a-SiO$_{2}$ terminated by OH at an areal density of 4.1 nm⁻², band of the antisymmetric Si-O stretch of O bonded to two Si (one mode per cell) at the reacting site after the step O-H* + SiHCl3 → O-SiHCl2* + HCl, cell area 1.5 nm²
functional: DFT (PBEsol)
remark: not checked against measurements; one small patch, and a learned potential made the glass; the product may have lower forms; rough, from few k-points
infrared intensity (per cell, summed over both in-plane directions): 320 km/mol